YPtAs (yttrium platinum arsenide) (P6_3/mmc), neutral As self-interstitial, 36-atom cell / rev-vdW-DF2 / D(E) averaged from about 0.4 eV below to about 0.4 eV above EF 0.303 states/eV per atom
half-Heusler MgPdSb / DFT-PBEsol / D(E) averaged from about 0.4 eV below to about 0.4 eV above EF 0.396 states/eV per atom
NbCrN (niobium chromium nitride) (P4/nmm), Al-on-Cr substitution, 1 in 8 / r2SCAN+rVV10 / D(E) averaged from about 0.4 eV below to about 0.4 eV above EF 0.395 states/eV per atom
bridgmanite (MgSiO3) (Pnma), S substituting for O (4-fold site), 1 in 24 / r2SCAN+D3(BJ) / ΔE_sub 6.58 eV